Q: What does LC-ωPBE-D3(BJ)/SMD//B3LYP-D4 give for the aqueous cleavage of the Si-O bond of SiF2-O in the ring SiF2O(SiH2O)2 (a cluster model of strained SiO2) by water (helped by H3PO4) (3 further explicit waters, etchant at 1 mol/L, associative path) (remark: this method missed its lab check)?
A: The Gibbs free energy of association of the separated reactants into the reactant complex at 25 °C is 19.1 kJ mol⁻¹, the activation free energy from the separated reactants to the first transition state (Si–O bond formation) at 25 °C is 50.8 kJ mol⁻¹, the Gibbs free energy of the first intermediate (adduct) relative to the separated reactants at 25 °C is 30.3 kJ mol⁻¹, the Gibbs free energy of the second intermediate (adduct) relative to the separated reactants at 25 °C is 38.5 kJ mol⁻¹ and the G(product complex) − G(separated reactants) at 25 °C is 8.1 kJ mol⁻¹.

Task: estimate the rev-vdW-DF2 result for Cl in place of one Ni atom 5.0 Å below the Ni/Si-terminated NiSi(010) surface (axes b < a < c).
Answer: height of the chlorine atom over the uppermost atoms of the pristine surface -4.86 angstrom, Cl displacement from the ideal lattice site 0.72 angstrom, distance between Cl and the closest Ni atom 2.20 angstrom, distance between Cl and the closest Si atom 2.36 angstrom, Bader charge on Cl -0.79 e and greatest distance moved by a host atom 0.70 angstrom

Task: estimate the r2SCAN-D4/SMD//B3LYP-D4 result for the aqueous cleavage of the Si-O bond of Si(OH)3-OSi(OH)3 (a cluster model of SiO2) by F⁻ (2 further explicit waters, etchant at 1 mol/L, associative path) (remark: this method missed its lab check).
Answer: ΔG‡ at 25 °C (maximum rise in G from the reactants or any prior minimum) 60.4 kJ mol⁻¹ and log10(k_Eyring/s⁻¹) per bond at 25 °C with 1 mol/L etchant 2.2

Q: What does LAK on r2SCAN geometries give for a Zn atom (bonded to 4 O; 2.54 Å from the defect) at interstitial H (charge +1; as a hydroxyl; nearest metals Zn at 2.5 Å, In at 2.7 Å, Ga at 2.8 Å, Ga at 3.0 Å and In at 3.1 Å) in amorphous oxide with a metal composition of In:Ga:Zn = 3:1:2 (remark: such values missed their lab check; a learned potential made the glass; the structure isn't a minimum in HSE06; the sign means little, as η is near 1)?
A: The ⁶⁷Zn quadrupole coupling constant (C_Q) is 22.3 MHz.

Q: What does r2SCAN+rVV10 give for substitutional point defect Bi_B in an unsupported h-BN monolayer (remark: depends on the cell's size; a lower bound, as the guest's own compounds aren't counted; not checked against measurements)?
A: The ΔHf(q = 0), B-rich, Bi referenced to its elemental solid is 5.40 eV and the ΔHf(q = 0), N-rich, Bi referenced to its elemental solid is 2.71 eV.

Q: What does HSE06 on r2SCAN geometries give for hydrogen-doped R3m InGaZnO₄ with a dopant concentration of 3.1×10²¹ cm⁻³ (6.25% of the oxygen sites) (crystal with Ga and Zn in separate layers, periodic array of neutral dopants, site beside 1 Ga and 3 Zn, at the undoped r2SCAN lattice, no spin-orbit coupling) (remark: not checked against measurements)?
A: The number of conduction-band electrons per donor is 1 and the calculated forbidden energy gap of the dopant-free host is 2.996 eV.

Q: What does DFT (PBEsol) give for vacancy-compensated In-doped HfO₂ (monoclinic, P21/c) with 12.5% In on cation sites and 3.12% vacancies on O sites (stress-free, one quasi-random Hf28In4O62 cell) (remark: not checked against measurements)?
A: The shortest lattice parameter of the pseudocubic cell is 5.132 angstrom, the median of the three pseudocubic lattice parameters is 5.166 angstrom and the long-axis lattice parameter of the pseudocubic cell is 5.298 angstrom.

Q: What does HSE06//r2SCAN+rVV10 give for the removal of one surface atom as GaF3(g) on initially bare amorphous InGaZnO4, after adsorbing 6.0 HF per nm² (1.16 nm² cell) (remark: not checked against measurements; a rebuilt layer, which a real surface needn't reach; an upper bound; one patch of a glass that a learned potential made)?
A: The ΔE_rem (minimum over sites found, any ligands supplied by the surface) is 3.95 eV.

Q: What does r2SCAN+rVV10 give for polar orthorhombic (Pca21) HfO2 with Sr on 3.12% of the cation sites and compensating vacancies on 1.56% of the O sites ((111) film at -2% biaxial strain, one quasi-random Hf31SrO63 cell, single domain, axis 1 the long one and 3 along the polarization as counted from fluorite) (remark: not checked against measurements)?
A: The piezoelectric modulus d33,f of a laterally clamped film along the surface normal is -3.32 pm/V.

Q: What does r2SCAN meta-GGA give for Gd,F-codoped polar orthorhombic HfO₂ (Pca2₁) with Gd on 6.25% of cation sites and F on 3.12% of anion sites (stress-free, one quasi-random Hf30Gd2O62F2 cell, single domain, axis 1 the long one and 3 along the polarization as counted from fluorite) (remark: not checked against measurements)?
A: The 33 component of the piezoelectric strain tensor d is -1.6 pm/V, the 31 component of the piezoelectric strain tensor d is -3.9 pm/V, the 32 component of the piezoelectric strain tensor d is -1.5 pm/V, the 15 component of the piezoelectric strain tensor d is -3.4 pm/V, the 24 component of the piezoelectric strain tensor d is 7.1 pm/V and the d33,f (clamped film, along c) is -3.19 pm/V.

Task: estimate the rev-vdW-DF2 result for Ta(NH₂)F₅* on the N-terminated ε-TaN(101̄1) surface (remark: a bond is so stretched that an adsorbate may be little more than its pieces; some starts fell apart, so it may be short-lived).
Answer: total net Bader charge summed over the adsorbate atoms -1.09 e, ΔΦ (after minus before adsorption) at one adsorbate per 1.12 nm² 0.37 eV and wavenumber of the stiffest harmonic adsorbate mode 3459 cm-1

Q: What does r2SCAN on rescaled PBEsol geometries give for a free-standing 0.42 nm thick (110) film of Pt (space group Fm3̄m, #225) (3 atomic layers)?
A: The max. site magnetic moment is 0.56 μ_B, the lowest site magnetic moment (largest moment taken as positive) is 0.23 μ_B and the sum of local magnetic moments per 3-atom cell is 1.35 μ_B.